trigonal Co2 Nb2 O9 Zn2 (P-3c1, No. 165)
functional: PBE+U
ΔEf: -2.22 eV atom⁻¹

hexagonal Re1 S2 Se2 Ti1 (P-6m2, No. 187)
functional: DFT (LDA)
remark: doubtful: it includes the strain energy of another functional's geometry
ΔEf: -0.72 eV atom⁻¹

trigonal Hf1 O9 Pb3 Sn1 Zr1 (P3m1, No. 156)
functional: DFT-PBE
remark: doubtful: it includes the strain energy of another functional's geometry
ΔEf: -2.12 eV atom⁻¹

monoclinic Bi3 Ca2 Mg4 Sb1 (Cm, No. 8)
functional: DFT-PBEsol
remark: doubtful: it includes the strain energy of another functional's geometry
ΔEf: -0.60 eV atom⁻¹

monoclinic Al3 N4 Y1 (Pm, No. 6)
functional: MACE-MPA-0 (machine-learned potential)
ΔEf: -1.34 eV atom⁻¹

NiSiSb (Pbca)
functional: DFT-PBE
ΔEf: -0.19 eV atom⁻¹

monoclinic Ge2 Pt3 Si2 Zr1 (Pm, No. 6)
functional: DFT-PBEsol
remark: doubtful: it includes the strain energy of another functional's geometry
ΔEf: -0.55 eV atom⁻¹

orthorhombic Cd1 Pb1 S1 Se1 (Pmm2, No. 25)
functional: DFT (r2SCAN)
ΔEf: -0.56 eV atom⁻¹

hexagonal Sb2 Se3 V3 (P-62m, No. 189)
functional: SevenNet-0 (machine-learned potential)
ΔEf: -0.13 eV atom⁻¹

monoclinic O5 P1 V2 (C2/c, No. 15)
functional: PBE+U
ΔEf: -2.61 eV atom⁻¹

rhombohedral Cu1 Pb1 S1 Te1 (R3m, No. 160)
functional: rev-vdW-DF2
ΔEf: -0.11 eV atom⁻¹

HgSbS2 (P3m1)
functional: DFT-PBE
ΔEf: 0.06 eV atom⁻¹

tetragonal Cr1 Mo1 O6 (P4/mmm, No. 123)
functional: DFT (LDA)
ΔEf: -1.92 eV atom⁻¹

monoclinic ordered Mg0.5Zn0.5TiO3 (Cm, No. 8)
functional: MACE-MPA-0 (machine-learned potential)
ΔEf: -2.76 eV atom⁻¹

Sc2Te3 (R-3m)
functional: PBE+D3(BJ)
ΔEf: -1.18 eV atom⁻¹

orthorhombic Al1 N3 Sc1 Y1 (Amm2, No. 38)
functional: rVV10
remark: doubtful: it includes the strain energy of another functional's geometry
ΔEf: -1.45 eV atom⁻¹

MoV3S8 (C2/m)
functional: DFT (r2SCAN)
ΔEf: -0.83 eV atom⁻¹

Sn2S2SeTe (P3m1), P3m1 order with 30% unlike pairs
functional: PBE+D3(BJ)
ΔEf: -0.34 eV atom⁻¹

tetragonal ordered Sc0.5In0.5Co3N (P4/mmm, No. 123)
functional: RPBE
remark: doubtful: it includes the strain energy of another functional's geometry
ΔEf: -0.02 eV atom⁻¹

orthorhombic O6 Si2 Ti1 (C222, No. 21)
functional: DFT (r2SCAN)
ΔEf: -3.10 eV atom⁻¹

trigonal Bi3 Br1 Cl2 Zn6 (P31m, No. 157)
functional: PBE+D3(BJ)
ΔEf: -0.11 eV atom⁻¹

Ba4Sn3PbO12 (Im-3m)
functional: DFT-PBE
ΔEf: -2.04 eV atom⁻¹

cubic Ca1 O6 Pb2 Te1 (Fm-3m, No. 225)
functional: DFT (r2SCAN)
ΔEf: -1.76 eV atom⁻¹

rhombohedral ordered Sn0.5Si0.5P (R3m, No. 160)
functional: PET-MAD-S 1.6 (machine-learned potential)
remark: doubtful: it includes the strain energy of another functional's geometry
ΔEf: -0.04 eV atom⁻¹